DFT results

When ZnVO3 (Cmcm) is calculated with r²SCAN, the calculated band gap E<sub>g</sub> is 1.66 eV.
We ran PBE on Al<sub>2</sub>GaSb<sub>3</sub> (Cm) (Cm ordering) and found that its E<sub>form</sub> is -0.16 eV per atom.
We ran LDA on B<sub>3</sub>SbP<sub>2</sub> (Cc) and found that its calculated lowest direct band-gap energy E<sub>dir</sub> is 1.356 eV.
We ran PBE on Cr<sub>3</sub>NbO<sub>8</sub> (Pm) and found that its average of the 6 shortest interatomic distances from the Nb site is 1.994 angstrom.
We ran PBE on TaMo<sub>2</sub>VC<sub>4</sub> (R3m) and found that its E<sub>form</sub> is -0.22 eV per atom.
We ran LDA on ordered CdSe<sub>0.5</sub>Te<sub>0.5</sub> (P3m1) (biaxially strained by -0.5% in the (11-20) plane) (remark: without LO-TO splitting) and found that its highest-frequency Γ mode without LO–TO splitting is 185 1/cm.
We ran RPBE on InScLu<sub>2</sub>N<sub>4</sub> (I-4m2) (biaxially strained by -2.25% in the (110) plane, cell otherwise fixed) and found that its energy difference ΔE with respect to the unstrained lattice is 17.03 meV atom⁻¹ and its mean in-plane stress (negative in compression) is -9.990 GPa.
We ran RPBE on Ni<sub>3</sub>PtGe<sub>2</sub>Si<sub>2</sub> (Pm) (biaxially strained by +3% in the (001) plane) and found that its calculated band gap E<sub>g</sub> is 0.00 eV.